DFT results

When LiPt2Au9 in P-3m1 is calculated with HISS, the volume is 16.8 Å³/atom.
We ran PBEsol on InGaO2 in R-3m and found that its volume is 12.7 Å³/atom.
We ran LDA on ZnAlAsO in Pca21 and found that its volume is 15.8 Å³/atom.
We ran LDA on NbRuC in P3m1 and found that its volume is 12.4 Å³/atom.